Computed values

crystal, space group, case, functional, remark, "lowest resonant phonon-scattering frequency (sharp or broad, from the scattering phase shifts) [THz]"
AlN, -, "O_i center, charge -2", PBEsol (partly with r2SCAN force constants) + T-matrix, not checked against measurements; the defect's scattering is probably a little low; a charged defect's resonance can depend on the cell's size, 4.3
ZnInGaO4, R3m, "Ce_Ga center, ordered model, charge +1", r2SCAN + T-matrix, "not checked against measurements; the defect's scattering is probably a little low; a charged defect's resonance can depend on the cell's size; the real, disordered material conducts heat much less well", 2.3
MgO, -, "B_Mg center, charge +1, B relaxed off the site", HSE06 (partly with r2SCAN force constants) + T-matrix, not checked against measurements; the defect's scattering is probably a little low; a charged defect's resonance can depend on the cell's size, 6.2
α-Al2O3, R-3c, "In on Al's site, charge -2, In relaxed off the site", PBEsol (partly with r2SCAN force constants) + T-matrix, not checked against measurements; the defect's scattering is probably a little low; a charged defect's resonance can depend on the cell's size, 3.1
monoclinic Ga2O3, -, "W_Ga center, octahedral Ga site, charge +3", PBEsol (partly with r2SCAN force constants) + T-matrix, not checked against measurements; the defect's scattering is probably a little low; a charged defect's resonance can depend on the cell's size; the change in the bonds probably reaches beyond the atoms calculated, 1.6
4H-SiC, -, "S_C center, 4H polytype, hexagonal (h) C site, neutral", PBEsol (partly with r2SCAN force constants) + T-matrix, "not checked against measurements; from a small supercell, whose images affect the defect strongly", 6.1
InP, -, "vacancy on the In sublattice, charge -3", HSE06 (partly with r2SCAN force constants) + T-matrix, "not checked against measurements; the defect's scattering is probably a little low; a charged defect's resonance can depend on the cell's size; the change in the bonds probably reaches beyond the atoms calculated; from a small supercell, whose images affect the defect strongly; a lower structure may have been missed; this charge state may not be the stable one", 3.0
diamond (C), -, "Zn_C center, charge +1, 3 unpaired electrons", PBEsol (partly with r2SCAN force constants) + T-matrix, "not checked against measurements; leaves out scattering by the defect's spin or reorientation; from a small supercell, whose images affect the defect strongly", 7.0
InN, -, "C_In center, charge +1, C relaxed off the site", PBEsol (partly with r2SCAN force constants) + T-matrix, "not checked against measurements; the defect's scattering is probably a little low; a charged defect's resonance can depend on the cell's size; from a small supercell, whose images affect the defect strongly; the host's gap nearly or wholly closes in this functional", 1.5
rutile SnO2, P42/mnm, "Li_Sn center, charge -3", r2SCAN + T-matrix, not checked against measurements; the defect's scattering is probably a little low; a charged defect's resonance can depend on the cell's size, 3.0
BN, F-43m, "vacancy on N's site, charge +1", PBEsol (partly with r2SCAN force constants) + T-matrix, "not checked against measurements; the defect's scattering is probably a little low; a charged defect's resonance can depend on the cell's size; from a small supercell, whose images affect the defect strongly; a lower structure may have been missed; this charge state may not be the stable one", 12
wurtzite GaN, P63mc, "Au on Ga's site, charge -2", r2SCAN + T-matrix, not checked against measurements; the defect's scattering is probably a little low; a charged defect's resonance can depend on the cell's size, 1.4
m-HfO2, -, "Cu_Hf center, charge -2, 1 unpaired electron, Cu relaxed off the site", HSE06 (partly with r2SCAN force constants) + T-matrix, not checked against measurements; the defect's scattering is probably a little low; a charged defect's resonance can depend on the cell's size; leaves out scattering by the defect's spin or reorientation; the host's anharmonic force constants fit less well than usual, 3.0